Simulation summary

Formula	System	Method	Remark	Result
(101) surface of α-cristobalite SiO2 with a single-silanol density of 4.9 nm⁻²	C atom (in C6H16NSi; bonded to 3 H and C; one of 2 alike) of the adsorbed product of the step O-H* + SiMe3(NEt2) → O-SiMe2(NEt2)* + CH4, 0.61 nm⁻² coverage	PBEsol ΔSCF on r2SCAN+rVV10 geometries	its lab check passed, but had no case like this; the product may have lower forms	C 1s binding energy (referenced to the vacuum level of the adsorbate-free surface, calibrated to one measured line) 290.31 eV
bare (0001)-oriented ruthenium surface	C atom (in C6H18HfN3; bonded to 3 H and N; C-N 1.45 Å; one of 5 alike) of the adsorbed product of the step Hf(NMe2)4 → Hf(NMe2)3* + NMe2*, 0.99 nm⁻² coverage	r2SCAN ΔSCF on r2SCAN+rVV10 geometries	its lab check passed, but had no case like this; the product may have lower forms; the hole is probably overscreened in this small cell; a charge-transfer final state, so the main line may lie higher	BE(C 1s) relative to the Fermi edge with single-line experimental calibration 286.43 eV